Simulation summary

| Compound | System | Functional | Remark | O 1s XPS binding energy shift (initial-state approximation) referenced to the mean of all O sites in the defect-free film [eV] | O 1s BE shift (initial state only, same atom, defective minus pristine) [eV] |
|---|---|---|---|---|---|
| non-crystalline InGaZnO4 | O atom (bonded to 2 In, 1 Ga and 1 Zn; 2.88 Å from the defect) at an O vacancy with one H 2.3 Å away (charge -1; as H on metal; the missing O was bonded to 3 In and 1 Ga; the metals nearest to the vacant site are In at 1.9 Å, In at 1.9 Å, Ga at 2.1 Å, In at 2.6 Å and Ga at 3.6 Å) | DFT-r2SCAN | not checked against measurements; a learned potential made the glass; it may ionize in a larger cell; metals trap two of the electrons, and in HSE06 such forms are almost never as stable as charge +1; without the cell's charged background, about 0.2 eV higher per unit of positive charge; with the core hole its sign may differ | -0.02 | 0.04 |
| a-InGaZnO (In:Ga:Zn = 1:4:1) | O atom (bonded to 3 Ga; 2.80 Å from the defect) at an O vacancy holding two H (charge 0; as two H on metals; the missing O was bonded to 3 Ga and 1 Zn; nearest metals Ga at 1.7 Å, Ga at 2.0 Å, Ga at 2.4 Å, Zn at 2.7 Å and Ga at 3.5 Å) | DFT-r2SCAN | not checked against measurements; a learned potential made the glass; with the core hole its sign may differ | -0.23 | 0.13 |
| a-InGaZnO (In:Ga:Zn = 3:1:1) | O atom (bonded to 2 In and 1 Zn; 3.30 Å from the defect) at interstitial H (charge +1; as a hydroxyl; nearest metals In at 2.6 Å, Ga at 2.7 Å, In at 2.7 Å, In at 2.8 Å and In at 2.8 Å) | DFT-r2SCAN | not checked against measurements; a learned potential made the glass; without the cell's charged background, about 0.2 eV higher per unit of positive charge; with the core hole its sign may differ | 0.12 | 0.07 |
| non-crystalline In-Ga oxide of metal composition In:Ga = 1:5 | O atom (bonded to 1 In and 2 Ga; 3.78 Å from the defect) at interstitial H (charge -1; as H on metal; nearest metals Ga at 1.5 Å, Ga at 2.6 Å, Ga at 2.7 Å, In at 2.8 Å and Ga at 3.1 Å) | DFT-r2SCAN | not checked against measurements; a learned potential made the glass; usually not the lowest form at this charge; includes a lasting rearrangement of the glass; without the cell's charged background, about 0.2 eV higher per unit of positive charge; with the core hole its sign may differ | -0.20 | 0.04 |
| a-InGaZnO (In:Ga:Zn = 5:1:6) | O atom (of a hydroxyl; neighbours Zn at 1.96 Å (which has 4 O), Ga at 2.15 Å (5 O), In at 2.31 Å (5 O); H at 0.991 Å; 0.99 Å from the defect) at interstitial H (charge -1; as a hydroxyl; nearest metals Ga at 2.4 Å, In at 2.5 Å, Ga at 2.5 Å, Zn at 2.6 Å and Zn at 2.6 Å) | DFT-r2SCAN | not checked against measurements; a learned potential made the glass; it may ionize in a larger cell; metals trap two of the electrons, and in HSE06 such forms are almost never as stable as charge +1; includes a lasting rearrangement of the glass; without the cell's charged background, about 0.2 eV higher per unit of positive charge; with the core hole its sign may differ | 0.82 | 0.39 |
| non-crystalline Ga-Zn oxide of metal composition Ga:Zn = 1:5 | O atom (bonded to 4 Zn; 3.23 Å from the defect) at an O vacancy (charge +2; the missing O was bonded to 4 Zn; nearest metals Zn at 2.1 Å, Zn at 2.6 Å, Zn at 2.7 Å, Zn at 2.8 Å and Zn at 3.4 Å) | DFT-r2SCAN | not checked against measurements; a learned potential made the glass; without the cell's charged background, about 0.2 eV higher per unit of positive charge; with the core hole its sign may differ | -0.05 | 0.12 |
| amorphous Ga2O3 | O atom (bonded to 3 Ga; 2.54 Å from the defect) at an O vacancy (charge 0; the missing O was bonded to 4 Ga; nearest metals Ga at 2.0 Å, Ga at 2.1 Å, Ga at 2.3 Å, Ga at 2.3 Å and Ga at 3.1 Å) | DFT-r2SCAN | not checked against measurements; a learned potential made the glass; with the core hole its sign may differ | 0.04 | 0.45 |
| a-InGaZnO (In:Ga:Zn = 2:1:2) | O atom (bonded to 2 In and 1 Zn; 1.71 Å from the defect) at interstitial H (charge -1; as a hydroxyl; nearest metals Zn at 2.5 Å, In at 2.7 Å, In at 2.8 Å, In at 3.0 Å and Zn at 3.1 Å) | DFT-r2SCAN | not checked against measurements; a learned potential made the glass; metals trap two of the electrons, and in HSE06 such forms are almost never as stable as charge +1; includes a lasting rearrangement of the glass; without the cell's charged background, about 0.2 eV higher per unit of positive charge; with the core hole its sign may differ | -0.03 | 0.31 |
| non-crystalline In-Zn oxide of metal composition In:Zn = 5:1 | O atom (bonded to 2 In and 2 Zn; 2.93 Å from the defect) at an O vacancy holding two H (charge 0; as two H on metals; the missing O was bonded to 3 In; nearest metals In at 2.0 Å, In at 2.3 Å, In at 2.5 Å, Zn at 2.9 Å and In at 3.4 Å) | DFT-r2SCAN | not checked against measurements; a learned potential made the glass; with the core hole its sign may differ | -0.09 | 0.09 |
| non-crystalline In-Ga oxide of metal composition In:Ga = 1:1 | O atom (bonded to 3 In and 1 Ga; to 3 In without the defect; 2.69 Å from the defect) at an O vacancy holding one H (charge -1; as H on metal; the missing O was bonded to 3 In and 1 Ga; nearest metals Ga at 1.9 Å, In at 2.4 Å, In at 2.6 Å, In at 2.7 Å and In at 3.1 Å) | DFT-r2SCAN | not checked against measurements; a learned potential made the glass; it may ionize in a larger cell; metals trap two of the electrons, and in HSE06 such forms are almost never as stable as charge +1; includes a lasting rearrangement of the glass; without the cell's charged background, about 0.2 eV higher per unit of positive charge; with the core hole its sign may differ | 0.29 | 0.82 |
| a-InGaZnO (In:Ga:Zn = 2:1:3) | O atom (bonded to 2 In and 2 Zn; 3.86 Å from the defect) at two interstitial H from a split H2 (charge 0; as one H on metal and a hydroxyl; the metals nearest to either H are Zn at 1.7 Å, Zn at 1.8 Å, Zn at 2.2 Å, In at 2.6 Å and In at 2.8 Å) | DFT-r2SCAN | not checked against measurements; a learned potential made the glass; with the core hole its sign may differ | 0.23 | 0.01 |
| a-InGaZnO (In:Ga:Zn = 5:1:3) | O atom (bonded to 2 In and 1 Zn; 3.09 Å from the defect) at an O vacancy holding one H (charge -1; as H on metal; the missing O was bonded to 1 In, 1 Ga and 1 Zn; nearest metals Zn at 1.5 Å, In at 2.1 Å, Ga at 2.5 Å, Zn at 3.3 Å and Zn at 3.4 Å) | DFT-r2SCAN | not checked against measurements; a learned potential made the glass; it may ionize in a larger cell; metals trap two of the electrons, and in HSE06 such forms are almost never as stable as charge +1; without the cell's charged background, about 0.2 eV higher per unit of positive charge; with the core hole its sign may differ | -0.18 | -0.10 |
| non-crystalline In-Zn oxide of metal composition In:Zn = 1:1 | O atom (bonded to 2 In and 2 Zn; 3.10 Å from the defect) at an O vacancy (charge 0; the missing O was bonded to 1 In and 2 Zn; nearest metals Zn at 1.4 Å, Zn at 1.7 Å, In at 1.9 Å, Zn at 3.4 Å and Zn at 3.5 Å) | DFT-r2SCAN | not checked against measurements; a learned potential made the glass; with the core hole its sign may differ | 0.44 | 0.05 |
| non-crystalline In-Zn oxide of metal composition In:Zn = 1:5 | O atom (bonded to 1 In and 3 Zn; 3.45 Å from the defect) at an O vacancy (charge 0; the missing O was bonded to 1 In and 3 Zn; nearest metals Zn at 1.6 Å, Zn at 2.1 Å, Zn at 2.3 Å, In at 2.6 Å and Zn at 3.3 Å) | DFT-r2SCAN | not checked against measurements; a learned potential made the glass; with the core hole its sign may differ | 0.58 | 0.07 |
| amorphous In-Ga oxide (In:Ga = 2:1) | O atom (bonded to 4 In; to 4 In and 1 Ga without the defect; 3.20 Å from the defect) at an O vacancy (charge +2; the missing O was bonded to 1 In and 2 Ga; nearest metals Ga at 2.6 Å, In at 2.7 Å, In at 2.9 Å, Ga at 2.9 Å and Ga at 3.5 Å) | DFT-r2SCAN | not checked against measurements; a learned potential made the glass; includes a lasting rearrangement of the glass; without the cell's charged background, about 0.2 eV higher per unit of positive charge; with the core hole its sign may differ | -0.62 | -0.19 |
| non-crystalline Ga-Zn oxide of metal composition Ga:Zn = 1:2 | O atom (of a hydroxyl; neighbours Ga at 1.89 Å (which has 4 O), Zn at 2.03 Å (4 O); H at 0.969 Å; 0.97 Å from the defect) at interstitial H (charge -1; as a hydroxyl; nearest metals Ga at 2.5 Å, Zn at 2.6 Å, Ga at 2.7 Å, Zn at 2.7 Å and Zn at 2.7 Å) | DFT-r2SCAN | not checked against measurements; a learned potential made the glass; metals trap two of the electrons, and in HSE06 such forms are almost never as stable as charge +1; without the cell's charged background, about 0.2 eV higher per unit of positive charge; with the core hole its sign may differ | 0.62 | 1.11 |